crystal  case  theory  remark  electrostatic potential jump at a sheet hole density of 3×10¹³ cm⁻² [mV]  electrostatic potential jump at a sheet hole density of 1×10¹³ cm⁻² [mV]  electrostatic potential jump at a sheet hole density of 0.3×10¹³ cm⁻² [mV]  potential step at zero carrier density [mV]  potential step at an n-type carrier density of 0.3×10¹³ cm⁻² [mV]  potential step at an n-type carrier density of 1×10¹³ cm⁻² [mV]
4-layer stack of InSe in AbbA BccB AbbA BccB stacking  sites lettered from the bottom, anions in capitals, doped by two symmetric gates, carriers at 300 K, atoms held fixed, steps are vacuum above minus below, each extrapolated to the plane midway between the outermost atoms  rev-vdW-DF2 with spin-orbit coupling  the same calculation in r2SCAN+rVV10 missed its lab check  -6.7  -7.6  -8.3  -8.7  -8.5  -8.0